Calculated properties

r2SCAN predicts that ordered Ga0.625Al0.375As [No. 81] has a magnetization M of 0.00 μB per atom.

r2SCAN predicts that Fe5Pd [P4/nmm] has a calculated density of 8.63 g cm⁻³, a ΔE vs. competing phases of 1 meV/atom, a cohesive energy of 4.62 eV/atom and a Fermi-level density of states of 0.68 per eV per atom.

r2SCAN predicts that SrRu2O4 [Cmmm] has a calculated density of 5.72 g cm⁻³ and a cohesive energy of 5.32 eV/atom.

r2SCAN predicts that TiW2CoB3 [No. 63] has a cell volume per atom of 10.2 A^3/atom.

HSE06 predicts that KLaVWO6 [R-3] has a computed lowest direct bandgap of 1.14 eV, a calculated density of 6.77 g cm⁻³ and a ΔE vs. competing phases of 66 meV/atom.

r2SCAN gives Li3C2Br [Cm] a formation enthalpy of -0.58 eV/atom.

r2SCAN predicts that Co2Ni4Si3 [Pnma] has a cell volume per atom of 10.6 A^3/atom.

r2SCAN gives Sr3WP4 [No. 173] a magnetization M of 0.00 μB per atom.

r2SCAN+rVV10 predicts that Al2MoO6 [No. 136] has a computed band gap of 1.20 eV.

r2SCAN predicts that Ti7FeC6N2 [Fm-3m] has a calculated density of 5.25 g cm⁻³, a ΔE vs. competing phases of 125 meV/atom, a cohesive energy of 6.80 eV/atom and a Fermi-level density of states of 0.27 per eV per atom.

r2SCAN+U gives Cu2WO6 [No. 136] a calculated density of 7.33 g cm⁻³ and a ΔE vs. competing phases of 166 meV/atom.

PBEsol gives the Sr7Ni2Pd15 (0001) surface [No. 164] an E_vac − E_F of 2.55 eV.

r2SCAN gives the (10-11) surface of Cu3ScTi3O9 [P3] (remark: may be polar) a γ_surf of 0.99 J m-2.

r2SCAN predicts that HfW4N5 [No. 166] has a cell volume per atom of 10.4 A^3/atom.

r2SCAN+DMFT at 600 K with a fixed double counting, paramagnetic predicts that TiMnCo4Ge2 [I41/amd] (double counting: fixed, kelvin: 600) has a DMFT spectral gap in the paramagnetic state of 0.0 eV, a largest PM-state long-lived site magnetic moment along one axis calculated with DMFT of 3.41 Bohr magnetons and a highest DMFT-calculated instantaneous local moment along the quantization axis of 3.59 Bohr magnetons.

r2SCAN predicts that Mg3Ta2N4 [P2/m] has a calculated density of 7.85 g cm⁻³, a ΔE vs. competing phases of 45 meV/atom, a cohesive energy of 5.63 eV/atom and a Fermi-level density of states of 0.11 per eV per atom.

r2SCAN+U+rVV10 gives MnSnVO6 [No. 60] a formation enthalpy of -2.08 eV/atom.

r2SCAN predicts that the ordered VCrGa0.5Al0.5 (10-11) surface [No. 156] has a γ_surf of 2.10 J m-2.

PBEsol+DMFT at 600 K with a fixed double counting, paramagnetic predicts that Mg3Co2Zn [No. 227] (double counting: fixed, bands: pbesol, kelvin: 600) has a DMFT spectral gap in the paramagnetic state of 0.0 eV, a m*/m_DFT from DMFT of 1.61, a Sommerfeld parameter γ per f.u. in dynamical mean-field theory (DMFT) of 18.7 mJ/(mol K²), a largest PM-state long-lived site magnetic moment along one axis calculated with DMFT of 0.39 Bohr magnetons and a highest DMFT-calculated instantaneous local moment along the quantization axis of 1.39 Bohr magnetons.

r2SCAN predicts that Fe2Be17 [R-3m] has a computed band gap of 0.00 eV.

r2SCAN predicts that Y5B [No. 59] has a cell volume per atom of 28.5 A^3/atom.

r2SCAN gives La2ScAs [No. 139] a cell volume per atom of 29.5 A^3/atom.

r2SCAN+rVV10 predicts that BiRhO3 [No. 63] has a cell volume per atom of 12.0 A^3/atom.

r2SCAN gives Ba2HfNbTe6 [No. 123] a magnetization M of 0.00 μB per atom.

r2SCAN gives the CsAg (110) surface [No. 221] a γ_surf of 0.16 J m-2.

r2SCAN predicts that V9Ni2Si [No. 165] has a formation enthalpy of -0.28 eV/atom.

r2SCAN+U predicts that PrCuO3 [No. 74] has a formation enthalpy of -2.20 eV/atom.

r2SCAN+rVV10 gives ringwoodite (Mg2SiO4) a modulus of rigidity (G) of 130 GPa and an E of 320 GPa. Experiment gives it a shear modulus of 120 GPa (ringwoodite, 298 K). Experiment gives Mg2SiO4 (orthorhombic, Pnma) a Young's modulus of 201 GPa (polycrystal, 293 K, isotropic average from single-crystal data).

r2SCAN+rVV10 predicts that the (010) surface of NaHgAs [Fddd] has a γ_surf of 0.38 J m-2.

r2SCAN gives Na2W4O13 [No. 2] a calculated density of 6.72 g cm⁻³ and a cohesive energy of 5.99 eV/atom.

r2SCAN+U predicts that NaMg5Ni2O8 [C2/m] has a calculated density of 4.33 g cm⁻³ and a ΔE vs. competing phases of 22 meV/atom.

r2SCAN gives CoGaGe [No. 166] a formation enthalpy of -0.06 eV/atom.